DFT results

With r²SCAN+rVV10, we obtain for NiAgPS4 (P1, No. 1) a magnetic moment of 0.00 μB/atom.

Calculations on Ge2S4F (P2_1/c, No. 14) with r²SCAN yield a magnetic moment of 0.00 μB/atom.

With r²SCAN, we obtain for CaTiAs2 (calcium titanium arsenide) (R-3m, No. 166) a magnetic moment of 0.00 μB/atom.

With r²SCAN+D4, we obtain for W2O5I2 (C2/c) a magnetic moment of 0.00 μB/atom.

Calculations on ScWAs3 (scandium tungsten arsenide) (Pnma, No. 62) with r²SCAN+rVV10 yield a magnetic moment of 0.00 μB/atom.

Calculations on LiAlH4 (lithium aluminum hydride) (Pban, No. 50) with r²SCAN yield a magnetic moment of 0.00 μB/atom.

Calculations on Fe6Ga2B (iron gallium boride) (Pnnm, No. 58) with revTPSS yield a magnetic moment of 1.31 μB/atom.

Calculations on BaNi2N2 (barium nickel nitride) (I4/mcm, No. 140) with r²SCAN (remark: the magnetic order is undecided) yield a magnetic moment of 0.24 μB/atom.

With r²SCAN, we obtain for Zr2WN4 (zirconium tungsten nitride) (Cmmm, No. 65) (remark: the magnetic order is undecided) a magnetic moment of 0.04 μB/atom.

Calculations on BaLaNbO5 (barium lanthanum niobium oxide) (P4/nmm, No. 129) with r²SCAN yield a magnetic moment of 0.00 μB/atom.

With r²SCAN, we obtain for the La-Au-Zn compound LaAu3Zn5 (P2_1/m, No. 11) a magnetic moment of 0.00 μB/atom.

Calculations on MnAs (manganese arsenide) (P6_3/mmc, No. 194) with r²SCAN yield a magnetic moment of 1.97 μB/atom. Measurements on MnAs (NiAs type, P63/mmc) find a saturation moment per atom of 1.7 μB (extrapolated to 0 K, magnetization).